Calculated properties

Crystal; Space group; Method; Result
Ba4Nb3O10; I4/mmm; DFT (r2SCAN); "product of λ and the phonons' mean square energy 454 meV²; logarithmic mean energy of the phonons that couple in r2SCAN, with any correction for spin-orbit coupling 32.9 meV"
NiPd2Sn4; R-3m; DFT (r2SCAN); "product of λ and the phonons' mean square energy 58 meV²; logarithmic mean energy of the phonons that couple in r2SCAN 10.7 meV"
Cu5GeZn2; I4/mmm; DFT (r2SCAN); "product of λ and the phonons' mean square energy 84.5 meV²; logarithmic mean energy of the phonons that couple in r2SCAN 14.0 meV"
Sc4P3S; I4/mmm; DFT (r2SCAN); "product of λ and the phonons' mean square energy 185 meV²; logarithmic mean energy of the phonons that couple in r2SCAN, with any correction for spin-orbit coupling 29.6 meV"
Ca2Zn; I4/mmm; DFT (r2SCAN); "product of λ and the phonons' mean square energy 57.2 meV²; logarithmic mean energy of the phonons that couple in r2SCAN, with any correction for spin-orbit coupling 11.6 meV"
GaPtTh; P-62m; DFT (r2SCAN); "product of λ and the phonons' mean square energy 42.1 meV²; logarithmic mean energy of the phonons that couple in r2SCAN 9.3 meV"
Ga2Sm3Sn3; Cmcm; DFT (r2SCAN); "product of λ and the phonons' mean square energy 51 meV²; logarithmic mean energy of the phonons that couple in r2SCAN 11.5 meV"
In3ZnZr2; Cmmm; DFT (r2SCAN); "product of λ and the phonons' mean square energy 83.7 meV²; logarithmic mean energy of the phonons that couple in r2SCAN, with any correction for spin-orbit coupling 15.1 meV"
Mg3Pt5; Cmmm; DFT (r2SCAN); "product of λ and the phonons' mean square energy 58.4 meV²; logarithmic mean energy of the phonons that couple in r2SCAN 11.8 meV"
AuSb2; Pa-3; Eliashberg theory (on r²SCAN's linear response, with PBEsol's spin-orbit correction); "product of λ and the phonons' mean square energy 48.4 meV²; logarithmic mean energy of the phonons that couple in r2SCAN, with any correction for spin-orbit coupling 8.5 meV"
BiC2Zr3; P6_3/mmc; Eliashberg theory (on r²SCAN's linear response, with PBEsol's spin-orbit correction); "product of λ and the phonons' mean square energy 353.4 meV²; logarithmic mean energy of the phonons that couple in r2SCAN, with any correction for spin-orbit coupling 15.8 meV"
Cu2Pr2Sn3; Cmcm; DFT (r2SCAN); "product of λ and the phonons' mean square energy 45.4 meV²; logarithmic mean energy of the phonons that couple in r2SCAN 10.6 meV"
CaIn4Pd; Cmcm; DFT (r2SCAN); "product of λ and the phonons' mean square energy 49.3 meV²; logarithmic mean energy of the phonons that couple in r2SCAN, with any correction for spin-orbit coupling 9.2 meV"
Mg7Sn; P-6m2; Eliashberg theory (on r²SCAN's linear response, with PBEsol's spin-orbit correction); "product of λ and the phonons' mean square energy 138.2 meV²; logarithmic mean energy of the phonons that couple in r2SCAN, with any correction for spin-orbit coupling 12.4 meV"
CdNb2Ru3; P4/mmm; DFT (r2SCAN); "product of λ and the phonons' mean square energy 82.6 meV²; logarithmic mean energy of the phonons that couple in r2SCAN, with any correction for spin-orbit coupling 18.5 meV"
RhSnTh; P-62m; DFT (r2SCAN); "product of λ and the phonons' mean square energy 24.1 meV²; logarithmic mean energy of the phonons that couple in r2SCAN 9.6 meV"